DFT results

Within r2SCAN shifted to the HSE06 gap, monoclinic Tl2RuF6 (space group C2/m, No. 12) is found to have a refractive index at 589 nm (at 28° from c) of 1.85, a refractive index at 589 nm (nearly perpendicular to the ac plane) of 1.86 and a refractive index at 589 nm (at 27° from a) of 1.88.
Within r²SCAN, Pt5Ag4 (space group I4/mmm) is found to have a calculated band gap with spin-orbit coupling of 0.00 eV.
Within r²SCAN, triclinic Ba3WO6 (space group P1, No. 1) is found to have a shear modulus of 37.4 GPa, a Young's modulus of 99.2 GPa, a Poisson ratio of 0.33, a density of 7.06 g/cm³, a hydrostatic bulk modulus of 94.7 GPa and a universal anisotropy index of 0.17.
monoclinic CsKPuCl6 (space group Cc, No. 9) was studied in r2SCAN+U, where its sizes of spin moments (with spin-orbit coupling, Pu) equals 3.68 μB and its net spin moment (with spin-orbit coupling) equals 3.86 μB per formula unit.
monoclinic C12H10Cl2N2S2 (space group P2_1/c, No. 14) was studied in r2SCAN+rVV10, where its quadrupole coupling size (S) equals 28.6 MHz, its highest NQR line (S) equals 15.3 MHz, its field gradient Vzz (Cl) equals 36.5 ×10²¹ V/m², its field gradient's asymmetry (Cl) equals 0.08, its quadrupole coupling size (Cl) equals 72.1 MHz and its highest NQR line (Cl) equals 36.1 MHz.
orthorhombic Mg2InSbN4 (space group Pmn2_1, No. 31) was studied in r²SCAN, where its hole mass (along c) equals 0.82 m_e, its hole mass (along a) equals 2.5 m_e and its hole mass (along b) equals 3.0 m_e.
monoclinic SrEu2UO6 (space group P2_1/c, No. 14) was studied in r²SCAN, where its mean Bader basin volume (Sr) equals 16.6 Å³, its mean Bader basin volume (Eu) equals 17.5 Å³, its mean Bader basin volume (U) equals 15.2 Å³ and its mean Bader basin volume (O) equals 15.2 Å³.
Tl6PoO6 (space group R-3) was studied in r²SCAN, where its calculated band gap equals 1.54 eV.